Q: What does ωB97X-D3(BJ) give for gaseous ZrI⁻ (triplet, anion of: zirconium monoiodide)?
A: The d(Zr–I) is 2.793 Å.

Task: estimate the HSE06 (relaxed in HSE06) result for Cl_i in low-density a-InGaZnO₄ (ρ = 5.24 g/cm³) (vs. ½Cl₂, Fermi level set to the CB edge, relaxed site structure for q = -1: twofold-coordinated chloride, r(Cl–Zn) = 2.41 Å and r(Cl–In) = 2.63 Å) (remark: a learned potential made the glass; not checked against measurements; one site in one model).
Answer: energy of formation for charge state -1 -1.23 eV

Q: What does transition-state theory on HSE06-D3(BJ)//r²SCAN+rVV10 give for the reaction N-H* + Ru(EtCp)2 → N-Ru(EtCp)* + EtCpH (Ru(EtCp)2 = bis(ethylcyclopentadienyl)ruthenium) at a full inhibitor layer of benzoic acid (bound by PhCOOH + NH2* → C7H5O2* + NH3; 4.3 per nm²), less one molecule per cell, on amorphous Si3N4 with 4.3 NH2 and 4.3 NH per nm² (1.16 nm² cell, gas at 10 Pa) (remark: not checked against measurements; from a constrained structure, not a true saddle; its edge-sharing tetrahedra may be unusually reactive; one patch of a glass that a learned potential made; the final products' energy is unknown; the slab has a lower form; with estimated vibrations)?
A: The lg(r_net / s⁻¹) per site, competing pathways excluded, T = 150 °C is -59.1, the lg(r_net / s⁻¹) per site, competing pathways excluded, T = 250 °C is -48.1 and the lg(r_net / s⁻¹) per site, competing pathways excluded, T = 350 °C is -40.6.

Q: What does DFT (r2SCAN) give for rock salt AlN with Zn on 4.17% of the cation sites and Zr on 4.17% of the cation sites (stress-free, one quasi-random Al44Zn2Zr2N48 cell) (remark: the same calculation in r2SCAN+rVV10 missed its lab check)?
A: The energy referenced to the wurtzite polymorph is 356.6 meV per formula unit.

Q: What does optB88-vdW on rev-vdW-DF2 geometries give for an ordered monolayer of the thiol C11H22S (R-SH → RS* + H*, R = undec-10-enyl, H* on a surface anion) on bare anatase TiO2(101) (3.45 molecules per nm², 2 per cell) (remark: not checked against measurements; protons moved, so the layer isn't quite the equation's product)?
A: The SAM formation energy per molecule vs the unfunctionalized surface and gas-phase precursor (negative if exothermic) is -1.99 eV.

Task: estimate the r²SCAN+rVV10 result for Ce-doped monoclinic HfO₂ (P21/c) with 6.25% of cation sites substituted (lattice-matched to the polar phase's (001) plane under -1% biaxial strain, own minimum-energy orientation, cation disorder from a single Hf₃₀Ce₂O₆₄ SQS) (remark: not checked against measurements).
Answer: shortest pseudocubic lattice parameter 4.996 Å, intermediate edge length of the pseudocubic cell 5.199 Å and largest pseudocubic lattice parameter 5.313 Å

Q: What does transition-state theory with Eckart tunneling on PBE0-D3(BJ)//ωB97X-D3(BJ) give for CuCl + CH₃OH → CuH(CH₃O)Cl (gas phase, oxidative addition) (remark: the same calculation in ωB97M-V missed its lab check on rates; needs a change of spin, so may be far slower; may be far slower at low pressure; the pair may be trapped as a complex; a path in another spin may be far faster)?
A: The log10(k∞/cm³ molecule⁻¹ s⁻¹) at 100 °C on the triplet surface is -46.5, the log10(k∞/cm³ molecule⁻¹ s⁻¹) at 200 °C on the triplet surface is -39.3, the log10(k∞/cm³ molecule⁻¹ s⁻¹) at 300 °C on the triplet surface is -34.6 and the log10(k∞/cm³ molecule⁻¹ s⁻¹) at 400 °C on the triplet surface is -31.2.

Task: estimate the rev-vdW-DF2 result for MoOBr₂/Mo(111).
Answer: shortest Mo-Mo bond length at the adsorbate/surface interface 2.57 Å, shortest Br–Mo bond length between adsorbate and surface 2.54 Å, shortest O–Mo bond length between adsorbate and surface 2.03 Å, maximum Mo-Br bond length within the adsorbate 2.73 Å and Mo-O bond length of the adsorbed species 1.99 Å

Task: estimate the r²SCAN on r²SCAN+rVV10 geometries result for an N atom (bonded to 2 C and Hf, and to Cu of the surface; one of 3 alike) of intact adsorbed HfCp(NMe2)3 on clean Cu(111) surface (surface coverage 0.67 nm⁻²).
Answer: N Bader charge (ground state) -1.25 e, Q_Bader of N (final state, incl. core-hole charge) -1.20 e and adsorbate's uptake of Bader electrons in response to core ionisation (overstates the charge transfer) 0.54

Task: estimate the RPBE on rescaled r²SCAN geometries result for an unsupported (110) film with a thickness of 1.24 nm, made of cobalt monosilicide (P2₁3) (slab of 24 atomic layers with two silicon-terminated surfaces, each cleaved 0.58 Å above the subsurface Co/Si layer) (remark: functionals differ widely on its moments).
Answer: maximum magnetic moment per atomic site 0.48 Bohr magnetons, minimum local magnetic moment (negative if antiparallel to the largest) -0.01 Bohr magnetons and net magnetic moment per 32-atom cell (sum of atomic moments) 2.46 Bohr magnetons

Task: estimate the ωB97M-V//r²SCAN+rVV10 result for the reaction Cl* + aniline → NHPh* + HCl on α-cristobalite SiO₂(101) surface with 4.9 Cl atoms per nm² (slab cell with a surface area of 1.63 nm²) (remark: not checked against measurements).
Answer: E(adsorbed products) − E(separated reactants) -0.27 eV, overall reaction energy, separated reactants to separated products 0.02 eV and by-product desorption energy 0.30 eV

Task: estimate the PBE0-D3(BJ)//ωB97X-D3(BJ) result for the gas-phase DEA reaction RhOI₂ + e⁻ → RhI₂⁻ + O (remark: not checked against measurements).
Answer: thermochemical threshold at 0 K 0.13 eV

Task: estimate the rev-vdW-DF2 result for SiF₃N(CH₃)₂* → N(CH₃)₂* + SiF₃* over Ni-terminated δ-Ni₂Si (100) (b < a < c) (remark: not checked against measurements).
Answer: reaction energy relative to isolated adsorbed species, without coadsorbate interactions -0.13 eV

Q: What does ωB97M-V without VV10//ωB97X-D3(BJ) give for gaseous dmae (name: 2-dimethylaminoethoxyl radical) (remark: not checked against measurements)?
A: The mean static electronic polarizability ⟨α⟩ is 10.9 Å³.

Task: estimate the r²SCAN+rVV10 result for the reaction N2(g) → N2* (addition to dangling bonds; one N atom bonds to each site) at an atom of a step's edge and a top atom bonded to it (bare C and bare Si) on otherwise H-terminated 4H-SiC(0001) with bilayer steps (lateral cell area of 2.62 nm²) (remark: not checked against measurements).
Answer: reactant adsorption energy (negative if bound) -0.25 eV and energy of reaction, from isolated reactants to product 0.84 eV

Q: What does DFT (r2SCAN) give for an O atom (bonded to 2 In and 1 Ga; 3.04 Å from the defect) at an O vacancy holding one H (charge -1; as H on metal; the missing O was bonded to 4 In; nearest metals In at 1.9 Å, In at 2.0 Å, In at 2.3 Å, In at 2.3 Å and Ga at 3.5 Å) in amorphous multicomponent oxide with In, Ga and Zn cations in a mole ratio of 3:1:2 (remark: such values missed their lab check; a learned potential made the glass; metals trap two of the electrons, and in HSE06 such forms are almost never as stable as charge +1)?
A: The electric quadrupole coupling constant C_Q of the O-17 nucleus is 4.32 MHz and the quadrupolar asymmetry parameter ηQ is 0.31.

Task: estimate the ωB97M-V//ωB97X-D3(BJ) result for TiF₄ + SiH₃N(CH₃)₂ → Ti(N(CH₃)₂)F₃ + SiH₃F (ligand exchange, gas phase) (remark: not checked against measurements).
Answer: enthalpy change of the reaction at 298 K -6.2 kJ/mol, ΔrG(100 °C, 1 bar) -8.6 kJ/mol, ΔrG(200 °C, 1 bar) -8.7 kJ/mol, ΔrG(300 °C, 1 bar) -8.8 kJ/mol and ΔrG(400 °C, 1 bar) -8.9 kJ/mol

Task: estimate the scalar-relativistic Hartree-Fock result for the Li–Xe pair (neutral atoms, isolated) (head-on approach along the lowest potential curve found, at the stated c.m. energy) (remark: not checked against measurements).
Answer: r_min at 1000 eV 0.3432 Å and r_min at 3000 eV 0.2081 Å

Q: What does r²SCAN+rVV10//rev-vdW-DF2 give for C₂H₅ adsorbed on IrAl(110) exposing both Al and Ir atoms (remark: the same calculation in rev-vdW-DF2 missed its lab check)?
A: The formation energy referenced to gas-phase CH₄ and H₂ is 1.11 eV.

Q: What does ωB97X-D3(BJ) give for gaseous CrOCl3⁻ (triplet, anion of: trichlorooxochromium)?
A: The d(Cr–O) is 1.542 Å, the Cr–Cl distance (center to ligand) is 2.225 Å, the chlorine–chromium–chlorine angle is 106 deg and the chlorine–chromium–oxygen angle is 113 deg.

Task: estimate the r²SCAN-D4//ωB97X-D3(BJ) result for the gas-phase abstraction Ir(acac)(CO)2 + Cl → Ir(CH3C(O)CHC(CH2)O)(CO)2 + HCl (acac: acetylacetonate) (remark: the same calculation in ωB97M-V missed its lab check on activation energies).
Answer: enthalpy of activation at 298 K (doublet pathway, from separated reactants) -47.2 kJ/mol

Task: estimate the r²SCAN+rVV10 result for tetrakis(dimethylamido)hafnium adsorbed on a full inhibitor layer of hexafluoroacetylacetone (enol) (bound by Hhfac → C5HO2F6* + ½ H2; 2.5 per nm²), less one molecule per cell, on clean Ru(0001) surface (slab cell with a surface area of 1.57 nm²).
Answer: nearest-neighbor distance from the molecule's Hf to inhibitor F 2.71 Å, z-position of the precursor Hf relative to the top heavy atom of the undisturbed layer 0.8 Å and total Bader charge of the adsorbed molecule 0.54 e

Q: What does r²SCAN+rVV10 give for fluorinated ZrO₂(001) (monoclinic), 7.5 bridging F nm⁻², after adsorption of 5.6 HF nm⁻² (A = 1.07 nm² per surface cell) (remark: a rebuilt layer, which a real surface needn't reach; from a provisional projection)?
A: The initial average ICOHP of the back bonds to fluorine and oxygen left intact by the modification, for surface zirconium that binds 1 of the introduced fluorine atoms is -4.28 eV and the ICOHP averaged over the intact back bonds from surface Zr carrying 1 added F to its F and O neighbors, after modification is -3.83 eV.

Task: estimate the DFT (r2SCAN) result for SnO2 (P42/mnm) with Sb on 4.17% of the Sn sites (1.1×10²¹ cm⁻³) (periodic array of neutral dopants, at the undoped r2SCAN lattice) (remark: not checked against measurements).
Answer: spin-orbit-induced change in the band-filling energy EF − Ec of the undoped host at equivalent rigid-band electron doping -0.001 eV

Q: What does DFT (r2SCAN) give for a Ga atom (neighbours O at 1.87, 1.88, 1.94, 1.96 and 2.09 Å; nearest metal Zn at 2.98 Å) in amorphous multicomponent oxide with In, Ga and Zn cations in a mole ratio of 1:1:4 (defect-free, melt-quenched sample 1) (remark: not checked against measurements; a learned potential made the glass)?
A: The Ga 1s binding energy shift without final-state effects, relative to the Ga average in the defect-free film is -0.03 eV.

Task: estimate the B2GP-PLYP-D3(BJ)//ωB97X-D3(BJ) result for the gas-phase dissociative ionization e⁻ + Mo(MeCp)(CO)2 → Mo(CO)2 + MeCp⁺ + 2 e⁻ (remark: not checked against measurements; a ground state's spin is unsure).
Answer: thermochemical threshold at 0 K 12.49 eV

Q: What does harmonic transition-state theory on rev-vdW-DF2 give for the reaction CCH2CH2CCCHCHC* → CCH2CH2C* + CCHCHC* on Ir(111) precovered with 5.8 O per nm² (1.03 nm² cell) (remark: this method missed its lab check on clean surfaces' barriers; the layer rearranges into a higher form than its reference, and a lower one may exist; the barrier may be too high, as the path starts above the reactants' lowest state)?
A: The lg(k_fwd/s⁻¹) at 200 °C is -1.8, the lg(k_fwd/s⁻¹) at 300 °C is 0.9 and the lg(k_fwd/s⁻¹) at 400 °C is 2.8.

Q: What does ωB97M-V//ωB97X-D3(BJ) give for the gas-phase dissociative ionization e⁻ + TaEtCl2 → TaCl2 + C2H5⁺ + 2 e⁻ (remark: not checked against measurements; a ground state's spin is unsure)?
A: The thermochemical threshold at 0 K is 10.91 eV.

Task: estimate the CCSD(T)//ωB97X-D3(BJ) result for the gas-phase ion-pair formation e⁻ + SiMeEt → SiEt⁺ + CH3⁻ + e⁻ (remark: not checked against measurements).
Answer: thermochemical threshold at 0 K 9.92 eV

Q: What does r²SCAN+rVV10+SOC give for Pd_Mo defect in a free-standing 2H-MoTe₂ monolayer (remark: such values missed their lab check)?
A: The (2+/+) CTL above the VBM is -0.54 eV, the (2+/+) CTL below the CBM is 1.58 eV, the absolute (+2/+1) transition level (vacuum level = 0) is -5.49 eV, the (+/0) CTL above the VBM is 0.14 eV, the (+/0) CTL below the CBM is 0.90 eV and the absolute (+1/0) transition level (vacuum level = 0) is -4.80 eV.

Task: estimate the binary-encounter-Bethe (BEB) theory on Hartree-Fock orbitals with an ωB97M-V threshold result for gaseous RhI (name: rhodium monoiodide) (remark: not checked against measurements; its ionization threshold is unsure; Hartree-Fock's electronic state may differ from DFT's).
Answer: total electron impact ionisation cross-section at 70 eV 11.8 Å², total electron impact ionisation cross-section at 100 eV 11.0 Å², total electron impact ionisation cross-section at 200 eV 8.32 Å², total electron impact ionisation cross-section at 500 eV 4.79 Å² and total electron impact ionisation cross-section at 1000 eV 2.88 Å²

Q: What does r²SCAN+rVV10 on rescaled rev-vdW-DF2 geometries give for In_Mo in Mo₃Si(110) (Si-terminated, site depth 4.1 Å) (remark: the same calculation in rev-vdW-DF2 missed its lab check on pure metals)?
A: The ΔE_sub (In from InH₃(g) − 3/2 H₂(g), Mo to Mo(s)) is 0.82 eV.